## TiSi2O6 (amorphous), one N2 molecule, static geometry at the minimum-energy site of one simulation cell, centre 3.13 Å from the closest atom of the guest-free glass, closest contact N···O = 3.10 Å
r²SCAN+rVV10 results
remark: a learned potential made the glass
highest harmonic normal-mode frequency of the gas species with the glass network fixed: 2500 cm^-1
2nd highest harmonic vibrational wavenumber of the guest in the rigid glass: 110 cm^-1
3rd highest harmonic normal-mode frequency of the gas species with the glass network fixed: 80 cm^-1
ω_harm of the guest (4th highest mode, fixed host): 80 cm^-1
ω_harm of the guest (5th highest mode, fixed host): 60 cm^-1
ω_harm of the guest (6th highest mode, fixed host): 50 cm^-1